* rhombohedral Cl6 Fr1 I1 [#166]: r2SCAN+rVV10 m_h* (ab plane) 2.0 m_0, hole effective mass along [001] 0.89 m_0
* orthorhombic Ag1 Ba1 Pu1 S3 [#63]: r2SCAN+rVV10 hole effective mass along [001] 0.67 m_0, hole mass along the a-axis 1.4 m_0, hole eff. mass (b direction) 4.9 m_0
* orthorhombic Ag1 Li3 S2 [#72]: DFT-r2SCAN hole effective mass along [001] 0.36 m_0, hole mass along the a-axis 0.94 m_0, hole eff. mass (b direction) 1.0 m_0
* monoclinic Sb3 Se6 Y1 [#11]: r2SCAN+rVV10 effective mass of holes in a direction inclined at 4° to [101] 0.85 m_0, hole eff. mass (b direction) 0.88 m_0, effective mass of holes in a direction inclined at 3° to [10−1] 2.4 m_0
* trigonal Ba1 Ca1 Cd1 Cl6 [#163]: r2SCAN+rVV10 m_h* (ab plane) 14 m_0, hole effective mass along [001] 9.7 m_0
* ZnInAlSe4 [I-4]: r2SCAN+rVV10 m_h* (ab plane) 0.68 m_0, hole effective mass along [001] 0.89 m_0
* CsAgTcBr6 [P312]: r2SCAN+rVV10 m_h* (ab plane) 20 m_0
* monoclinic As1 Fe1 P1 [#14]: DFT-r2SCAN hole effective mass m_h* normal to the (001) plane 1.6 m_0, hole eff. mass (b direction) 1.7 m_0, hole mass along the a-axis 3.7 m_0
* CsRbTe5 [Cm]: r2SCAN+rVV10 hole eff. mass (b direction) 0.23 m_0, hole effective mass at 11 degrees from the direction perpendicular to the ab plane 0.47 m_0, m_h* (11° from a) 0.95 m_0
* hexagonal Cl1 H1 I1 La1 [#186]: r2SCAN+rVV10 m_h* (ab plane) 1.4 m_0, hole effective mass along [001] 10 m_0
* trigonal K1 O6 Rh1 Te1 [#149]: DFT-r2SCAN m_h* (ab plane) 5.2 m_0, hole effective mass along [001] 11 m_0
* EuGe2I6 [C2/m]: r2SCAN+rVV10 hole eff. mass (b direction) 4.5 m_0